First-principles data

- SnK₂I₄ [Cmmm]: r2SCAN+rVV10 average QTAIM atomic volume of K 22.6 Å^3, average QTAIM atomic volume of Sn 25.9 Å^3, average QTAIM atomic volume of I 56.1 Å^3
- Sn₄Pd₃Ir [Pm]: r²SCAN average QTAIM atomic volume of Ir 21.8 Å^3, average QTAIM atomic volume of Pd 19.1 Å^3, average QTAIM atomic volume of Sn 18.7 Å^3
- RhNi₃Y₂Si₄ [P4̄m2]: r²SCAN average QTAIM atomic volume of Y 14.2 Å^3, average QTAIM atomic volume of Ni 14.7 Å^3, average QTAIM atomic volume of Rh 19.4 Å^3, average QTAIM atomic volume of Si 14.5 Å^3
- Cu8Ge2Si [Immm]: r²SCAN average QTAIM atomic volume of Cu 11.9 Å^3, average QTAIM atomic volume of Ge 15.2 Å^3, average QTAIM atomic volume of Si 13.3 Å^3
- SbP₂O₇ [P2₁/c]: r²SCAN average QTAIM atomic volume of Sb 13.2 Å^3, average QTAIM atomic volume of P 2.8 Å^3, average QTAIM atomic volume of O 16.1 Å^3
- AgNaRbAs [P2₁/m]: r2SCAN+rVV10 average QTAIM atomic volume of Rb 27.9 Å^3, average QTAIM atomic volume of Na 11.4 Å^3, average QTAIM atomic volume of Ag 27.0 Å^3, average QTAIM atomic volume of As 43.2 Å^3
- FeK₂O₃ [C2/c]: r2SCAN+U average QTAIM atomic volume of K 18.4 Å^3, average QTAIM atomic volume of Fe 8.0 Å^3, average QTAIM atomic volume of O 15.6 Å^3
- V12ZnAl3 [Pmmm]: r²SCAN average QTAIM atomic volume of V 13.2 Å^3, average QTAIM atomic volume of Zn 16.4 Å^3, average QTAIM atomic volume of Al 14.6 Å^3
- magnesium nitrate (Mg(NO₃)₂) [Pca2₁]: r²SCAN average QTAIM atomic volume of Mg 5.0 Å^3, average QTAIM atomic volume of N 5.7 Å^3, average QTAIM atomic volume of O 14.4 Å^3
- Pd₇YSi₂ [I4/mmm]: r²SCAN average QTAIM atomic volume of Y 13.2 Å^3, average QTAIM atomic volume of Pd 18.1 Å^3, average QTAIM atomic volume of Si 10.4 Å^3
- Sr3Mg2Zn7 [R-3m]: r²SCAN average QTAIM atomic volume of Sr 20.2 Å^3, average QTAIM atomic volume of Mg 8.5 Å^3, average QTAIM atomic volume of Zn 26.1 Å^3
- AlPt₂Si [P4mm]: r²SCAN average QTAIM atomic volume of Pt 21.8 Å^3, average QTAIM atomic volume of Al 4.9 Å^3, average QTAIM atomic volume of Si 10.4 Å^3
- BaPd4In4 [I4/m]: r²SCAN average QTAIM atomic volume of Ba 32.0 Å^3, average QTAIM atomic volume of Pd 25.4 Å^3, average QTAIM atomic volume of In 20.8 Å^3
- NiY₂Sb₂ [P6₃/mmc]: r²SCAN average QTAIM atomic volume of Y 16.4 Å^3, average QTAIM atomic volume of Ni 17.5 Å^3, average QTAIM atomic volume of Sb 36.0 Å^3
- YKP₂S₇ [P2₁/c]: r²SCAN average QTAIM atomic volume of K 22.7 Å^3, average QTAIM atomic volume of Y 14.8 Å^3, average QTAIM atomic volume of P 10.0 Å^3, average QTAIM atomic volume of S 30.1 Å^3
- Al₆RhBa [P4/mmm]: r²SCAN average QTAIM atomic volume of Ba 25.8 Å^3, average QTAIM atomic volume of Rh 35.4 Å^3, average QTAIM atomic volume of Al 17.1 Å^3